{"compound": "Ti2SiGe", "space_group": "#12", "method": "r²SCAN", "minimum nearest-neighbour distance [Å]": 2.606}
{"compound": "Na2Zn2S3", "space_group": "#14", "method": "GGA-PBEsol", "minimum nearest-neighbour distance [Å]": 2.304}
{"compound": "FeNiSi2", "space_group": "#4", "method": "GGA-PBE", "minimum nearest-neighbour distance [Å]": 2.286}
{"compound": "Co3Cu2", "space_group": "C2/m", "method": "GGA-PBEsol", "minimum nearest-neighbour distance [Å]": 2.402}
{"compound": "W2Mo5", "space_group": "#12", "method": "GGA-PBE", "minimum nearest-neighbour distance [Å]": 2.739}
{"compound": "ZrTiO4", "space_group": "#4", "method": "GGA-PBE", "minimum nearest-neighbour distance [Å]": 1.866}
{"compound": "InGaAlP3", "space_group": "#8", "method": "GGA-PBE", "minimum nearest-neighbour distance [Å]": 2.376}
{"compound": "Au2Cu5", "space_group": "C2/m", "method": "GGA-PBEsol", "minimum nearest-neighbour distance [Å]": 2.487}
{"compound": "MgSn2O3", "space_group": "P21/m", "method": "GGA-PBE", "minimum nearest-neighbour distance [Å]": 1.986}
{"compound": "BaSeO3", "space_group": "#11", "method": "GGA-PBEsol", "minimum nearest-neighbour distance [Å]": 1.717}
{"compound": "Au3CuSn4", "space_group": "C2/m", "method": "GGA-PBE", "minimum nearest-neighbour distance [Å]": 2.647}
{"compound": "NiCu6", "space_group": "#12", "method": "GGA-PBE", "minimum nearest-neighbour distance [Å]": 2.528}
{"compound": "GeSi2N4", "space_group": "P21/m", "method": "GGA-PBEsol", "minimum nearest-neighbour distance [Å]": 1.732}
{"compound": "WMoSi4", "space_group": "C2/m", "method": "GGA-PBE", "minimum nearest-neighbour distance [Å]": 2.596}
{"compound": "NiCu", "space_group": "#12", "method": "GGA-PBE", "minimum nearest-neighbour distance [Å]": 2.471}
{"compound": "TiPdSi2", "space_group": "#11", "method": "GGA-PBE", "minimum nearest-neighbour distance [Å]": 2.340}
{"compound": "Sr2HfZrO6", "space_group": "#14", "method": "GGA-PBE", "minimum nearest-neighbour distance [Å]": 2.102}
{"compound": "monoclinic LiYO2", "space_group": "P21/c", "method": "GGA-PBEsol", "minimum nearest-neighbour distance [Å]": 1.894}
{"compound": "SiO2", "space_group": "#9", "method": "GGA-PBEsol", "minimum nearest-neighbour distance [Å]": 1.612}
{"compound": "Ti2CuAl3", "space_group": "#8", "method": "GGA-PBE", "minimum nearest-neighbour distance [Å]": 2.675}
{"compound": "WMoGe2Si2", "space_group": "#12", "method": "GGA-PBEsol", "minimum nearest-neighbour distance [Å]": 2.620}
{"compound": "CaZrCo4Si4", "space_group": "#12", "method": "GGA-PBEsol", "minimum nearest-neighbour distance [Å]": 2.199}
{"compound": "Mg2Ag5", "space_group": "C2/m", "method": "GGA-PBE", "minimum nearest-neighbour distance [Å]": 2.899}
{"compound": "Al4SiO8", "space_group": "C2/m", "method": "GGA-PBEsol", "minimum nearest-neighbour distance [Å]": 1.733}